First-principles data

a shorted capacitor of wurtzite AlN (0001) between Pt(111) electrodes (8 cation planes thick, fcc Pt strained to fit the film, abrupt single-domain model, with 1 N removed and 1 O added for each outermost cation at its top interface) was studied in TASK on r²SCAN+rVV10 geometries (remark: not checked against measurements; an electrode reconstructed), where its ferroelectric modulation of the two-interface mean electron barrier (P↑ minus P↓) equals -1.22 eV.
Within r²SCAN+rVV10, a shorted capacitor of wurtzite Al0.67Sc0.33N (0001) between Mo(110) electrodes (8 cation planes thick, ordered alloy with zigzag chains of the rarer cation, bcc Mo strained to fit the film, single domain, with Ga in place of all the outermost cations at its top interface) (remark: not checked against measurements; an interface reacted) is found to have a ferroelectric modulation of the two-interface mean electron barrier (P↑ minus P↓) of 0.43 eV, an energy difference between polarization states (up minus down) of -0.81 J/m^2 and a top-contact voltage for zero energy difference between opposite polarizations, to linear order of 0.35 V.
a shorted Hf0.5Zr0.5O2-based FeCAP (Pca21 phase, (111) orientation) with Rh(111) electrodes (6 cation planes thick, ordered alloy, fcc Rh strained to fit the film, abrupt single-domain model, polarization counted from cubic fluorite, with 1/2 O added and 1/2 H added for each outermost cation at its top interface) was studied in TASK on r²SCAN+rVV10 geometries (remark: not checked against measurements), where its ferroelectric modulation of the two-interface mean electron barrier (P↑ minus P↓) equals 0.12 eV.
t-PbZr0.5Ti0.5O3(001) (space group P4mm) between TiC(001) electrodes in short circuit (16 cation planes thick, ending in (Zr,Ti)O2 below and PbO above, ordered alloy, rock-salt TiC strained to fit the film, abrupt single-domain model) was studied in PBEsol on r²SCAN+rVV10 geometries (remark: not checked against measurements; the electrode is strained by up to 7.7%; carriers spilled into the film in r2SCAN+rVV10, so barriers and fields reflect a pinned band edge, not the interface), where its ferroelectric modulation of the two-interface mean electron barrier (P↑ minus P↓) equals -0.31 eV.
a shorted capacitor of polar (Pca21) Hf0.5Zr0.5O2 (001) between Si-ended CoSi2(001) electrodes (8 cation planes thick, ordered alloy, fluorite-type CoSi2 strained to fit the film, abrupt single-domain model, polarization counted from cubic fluorite, with 1/2 O removed for each outermost cation at its top interface) was studied in LDA on r²SCAN+rVV10 geometries (remark: not checked against measurements; the electrode is strained by up to 5.1%), where its ferroelectric modulation of the two-interface mean electron barrier (P↑ minus P↓) equals -0.25 eV and its energy difference between polarization states (up minus down) equals 0.21 J/m^2.
Within r²SCAN+rVV10, a shorted capacitor of polar (Pca21) Hf0.5Zr0.5O2 (001) between Mo(110) electrodes (8 cation planes thick, ordered alloy, bcc Mo strained to fit the film, abrupt single-domain model, polarization counted from cubic fluorite, with Zr in place of all the outermost cations at its top interface) (remark: not checked against measurements) is found to have a ferroelectric modulation of the two-interface mean electron barrier (P↑ minus P↓) of 0.26 eV, an energy difference between polarization states (up minus down) of -0.05 J/m^2 and a top-contact voltage for zero energy difference between opposite polarizations, to linear order of 0.04 V.